1. a-HfO2 on a-InGa3Zn2O8, In atom (bonded to 4 O at 2.02 to 2.15 Å; 2.9 Å from the defect's centre; 2.5 Å into the amorphous InGa3Zn2O8 from the interface) at an O vacancy with added N (charge +4; spin moment 1 μB; at the interface) in a stack: PBEsol ΔSCF on HSE06 geometries (remark: atoms' shifts narrowly missed their lab check; one small model of the interface; includes a wider rearrangement of the stack; atoms move off their sites) initial-state term of the In 3d XPS chemical shift, measured from the mean peak position within the amorphous InGa3Zn2O8 layer of the model without the defect 0.73 eV, In 3d binding energy shift arising from final-state effects, relative to the average line inside the amorphous InGa3Zn2O8 in the absence of the defect -0.08 eV